| crystal | symmetry | system | theory | remark | result |
|---|---|---|---|---|---|
| Cu5V2O10 | #164 | - | r2SCAN+U | - | net moment per magnetic atom with spins free to turn 0.00 μB |
| SrFe4O7 | #162 | - | r2SCAN+U | - | shear modulus 37 GPa; Young's modulus 102 GPa |
| Sr6Ni3O10 | #71 | - | r2SCAN meta-GGA | - | calculated band gap 0.00 eV |
| NiSi2Se5F | #2 | - | r2SCAN+rVV10 | - | energy of formation -0.73 eV/atom |
| SrSc2TiS6 | #14 | - | r2SCAN meta-GGA | - | energy of formation -1.97 eV/atom |
| AgScMoO5 | #15 | - | r2SCAN meta-GGA | - | density 4.72 g/cm³; energy above competing phases 86 meV/atom; cohesive energy 5.58 eV/atom |
| Ba2Mn2Ni8Be5SiAs4 | #139 | - | r2SCAN meta-GGA | - | shear modulus 49 GPa; Young's modulus 125 GPa |
| Bi2UO6 | #71 | - | r2SCAN meta-GGA | - | volume 13.6 Å³/atom |
| Ca2Bi2(PO4)3Cl | P1 | - | r2SCAN+rVV10 | - | volume 14.4 Å³/atom |
| GaSi3N5 | #176 | - | r2SCAN meta-GGA | - | density 3.91 g/cm³; energy above competing phases 125 meV/atom; cohesive energy 5.55 eV/atom |
| TaGe | #63 | - | r2SCAN meta-GGA | - | volume 16.7 Å³/atom |
| CoGaNbO6 | #19 | - | r2SCAN+U | - | largest atomic moment 1.10 μB; magnetisation 0.00 T; lead of parallel spins over the best other order -9 meV per magnetic atom |
| YOsO4 | #14 | - | HSE06 hybrid DFT | - | volume 12.1 Å³/atom |
| Fe3CoAl6 | #123 | (001) surface plane | r2SCAN meta-GGA | - | surface energy 1.56 J/m2 |
| MgBe6C2N2 | R-3m | - | HSE06 hybrid DFT | - | bulk modulus in HSE06 204 GPa; shear modulus in HSE06 207 GPa; Young's modulus in HSE06 465 GPa |
| NbMn2AlC2 | #194 | - | r2SCAN meta-GGA | - | net moment 0.00 μB/atom |
| V2WO7 | #4 | - | r2SCAN+U+rVV10 | - | volume 10.6 Å³/atom |
| ScCr2W2O3F9 | #155 | (01-18) surface plane | r2SCAN+U | - | surface energy 1.02 J/m2 |
| VMoS4F | P1 | - | r2SCAN+rVV10 | the magnetic order is undecided | largest atomic moment 1.95 μB; magnetisation 0.09 T; size of the spin polarisation at Fermi level 20 % |
| HoCr2O5 | #2 | - | r2SCAN+U | - | density 6.53 g/cm³; energy above competing phases 81 meV/atom |
| ScNi2Al2Si | #59 | - | r2SCAN meta-GGA | - | net moment 0.00 μB/atom |
| Y2NiSiO6 | #15 | - | r2SCAN+U | - | energy of formation -3.15 eV/atom |
| Zr2AgSi | #10 | - | r2SCAN meta-GGA | - | calculated band gap 0.00 eV |
| Ta2PtSn3 | #13 | - | r2SCAN meta-GGA | - | energy of formation -0.20 eV/atom |
| Hf2N2S | #164 | - | r2SCANh | - | volume 14.2 Å³/atom |
| Zr2Mn3Si | P63/mmc | - | r2SCAN meta-GGA | - | volume 16.2 Å³/atom |
| C14 Laves phase TiFe2 | #194 | - | r2SCAN meta-GGA | - | shear modulus 87 GPa; Young's modulus 218 GPa |
| PtO2(NO2)(NO3) | P21/c | - | r2SCAN+rVV10 | - | net moment 0.00 μB/atom |
| Nb2V10Au3Hg | #42 | - | r2SCAN meta-GGA | - | volume 15.4 Å³/atom |
| LiMoO2 | #141 | - | r2SCAN+U | - | calculated band gap 3.04 eV |
| SbB2CO6 | P1 | - | r2SCAN+rVV10 | - | density 3.32 g/cm³; energy above competing phases 79 meV/atom; cohesive energy 5.92 eV/atom; states at Fermi level 0.04 per eV per atom |
| LaNb3Ga2B4 | #13 | - | r2SCAN meta-GGA | - | volume 14.8 Å³/atom |